Simulation summary

Q: What does HSEsol give for Rb8Na4Bi3As (Imm2) (remark: doubtful: it includes the strain energy of another functional's geometry)?
A: The mixing energy relative to Rb2NaBi and Rb2NaAs in the P63/mmc structure is 7.892 meV per atom.